First-principles data

- Mo interstitial in carbon-doped oxide (SiCOH) with CH3:Si = 2:3, for q = 0, averaged over cells with only the lowest-energy site of each counted: r2SCAN (remark: this method missed its lab check; the glass is a bond-switching model) d_min(Mo–X), X = any neighbouring atom 1.73 Å